A Zn atom (bonded to 4 O; 3.82 Å from the defect) (the lower in coupling of 2 such) at an O vacancy holding two H (charge 0; as two H on metals; the missing O was bonded to 2 In, 1 Ga and 1 Zn; nearest metals Ga at 1.7 Å, Zn at 2.0 Å, In at 2.2 Å, In at 2.6 Å and Zn at 3.3 Å) in amorphous InGaZnO$_4$ quenched at 3 K/ps was studied in LAK on r²SCAN geometries (remark: such values missed their lab check; a learned potential made the glass), where its ⁶⁷Zn quadrupole coupling C_Q (eQV_zz/h) equals -16.3 MHz.